Simulation summary

When CsI2 (No. 12) is calculated with evGW0@r²SCAN, the theoretical energy band gap is 3.48 eV.
We ran PBEsol on ZnHg7SSe7 (P3m1) and found that its average volume per atom is 27.6 Å^3/atom.
We ran LDA on Hg4STe3 (No. 8) (remark: doubtful: it includes the strain energy of another functional's geometry) and found that its E_f is -0.12 eV/atom.
We ran MS-PBEl on Sr3Ga2SnGe (Imm2) and found that its E_f is -0.60 eV/atom.
We ran MS0 on YAgS2 (No. 25) (at the lattice parameters of YAgSe2) and found that its theoretical Eg^dir is 1.556 eV.
When Ba2SrMg (P4/mmm) is calculated with r2SCAN, the average volume per atom is 52.3 Å^3/atom.
When NdRuSi3 (No. 107) is calculated with r2SCAN, the average volume per atom is 17.5 Å^3/atom.
We ran WC on BaPdSi3 (No. 107) and found that its density of states N(E) averaged over approximately EF ± 0.2 eV is 0.367 states/eV per atom.